Simulation summary

| Formula | Symmetry | Method | Density ρ [g cm⁻³] | Decomposition energy (negative if stable) [meV atom⁻¹] | Cohesive energy E_c [eV per atom] |
|---|---|---|---|---|---|
| CeThO4 | R-3m | r2SCAN+rVV10 | 8.70 | 98 | 7.59 |